Computed values

r²SCAN+rVV10 run on GaN(0001), with OH on three in four of the top Ga atoms and H2O on the rest, reaction O-H* + Hf(NMe2)4 → O-Hf(NMe2)3* + HNMe2 (first ligand exchange), 1.05 nm² cell (remark: the polar slab has an unscreened field) finished: Bader charge on the reacting O atom in the transition state = -1.33 e, Bader charge on the reacting H atom in the transition state = 0.57 e, Bader charge on the reacting Hf atom in the transition state = 2.48 e, Bader charge on the reacting N atom in the transition state = -1.22 e
r²SCAN on r²SCAN+rVV10 geometries run on amorphous Al2O3 with 7.2 OH per nm², intact adsorbed AlMe2Cl, coverage 0.90 per nm² (remark: one small patch, and a learned potential made the glass; the surface is metastable, as it has a lower form; a bond of the surface opens) finished: change in vacuum level on adsorption (after minus before) = 0.26 eV
transition-state theory on optB88-vdW//r²SCAN+rVV10 run on amorphous SiO2 with 4.1 OH per nm², reaction O-H* + SiH(NMe2)3 → O-SiH(NMe2)2* + HNMe2 (SiH(NMe2)3 = tris(dimethylamino)silane) at a full inhibitor layer of (dimethylamino)trimethylsilane (bound by SiMe3(NMe2) + H* → SiC3H9* + C2H7N; 2.8 per nm²), 1.45 nm² cell, gas at 10 Pa (remark: not checked against measurements; a higher saddle may lie on the way; an unconfirmed saddle; one patch of a glass that a learned potential made; the by-product is still bonded; the slab has a lower form; with estimated vibrations) finished: log10 of the net rate per site in s⁻¹ at 150 °C, ignoring competing reactions = -20.6, log10 of the net rate per site in s⁻¹ at 250 °C, ignoring competing reactions = -17.3, log10 of the net rate per site in s⁻¹ at 350 °C, ignoring competing reactions = -15.1
BEEF-vdW on rescaled rev-vdW-DF2 geometries run on Sc-terminated ScSi(010) slab with one C atom substituted for Sc in its uppermost atomic plane, axes c < a < b, C relaxes off the site (remark: the same calculation in rev-vdW-DF2 missed its lab check on pure metals) finished: ΔE_f(C_Sc) vs. CH₄(g) − 2 H₂(g) and solid Sc = 4.62 eV
transition-state theory on optB88-vdW//r²SCAN+rVV10 run on clean Ru(0001) surface, reaction [C4H9S]* + Hf(NO3)4 → NO3* + [C4H9S]Hf(NO3)3 at a full inhibitor layer of butanethiol (bound by BuSH → C4H9S* + ½ H2; 5.7 per nm²), in-plane cell area 1.57 nm², pressure of the gas 10 Pa (remark: not checked against measurements; from a constrained structure, not a true saddle; the adsorbed precursor is ionized, so this holds only at about one per cell; with estimated vibrations) finished: log10 of the rate constant from the adsorbed state in s⁻¹ at 250 °C = -27.1
r²SCAN-D4//ωB97X-D3(BJ) run on dissociative electron ionisation of an isolated BiS molecule into Bi⁺, neutral S and 2 outgoing electrons (remark: not checked against measurements; an atom's spin-orbit lowering may be too small) finished: thermochemical onset at 0 K = 10.86 eV
r²SCAN + T-matrix and Boltzmann transport run on 4H-SiC in P63mc, Sn on C's site, 4H polytype, hexagonal (h) C site, charge +2, no free-carrier scattering, averaged over directions (remark: this method missed its lab check on dopants that give free carriers; the defect's scattering is probably a little low; rough, as it's largely extrapolated to long waves; rough, as its electronic state depends on the k-points) finished: κ_lat(300 K) at a defect concentration of 1×10²¹ cm⁻³ = 32.5 W/m-K
r²SCAN+rVV10 run on wurtzite GaN(0001) sandwiched between short-circuited N-terminated MoN(0001) electrodes, 8-cation-layer film, MoN electrodes (NiAs structure) strained to the film's lattice, monodomain, sharp interfaces (remark: not checked against measurements; an electrode reconstructed) finished: out-of-plane strain at the film centre with respect to bulk constrained to the same in-plane lattice = 0.2 %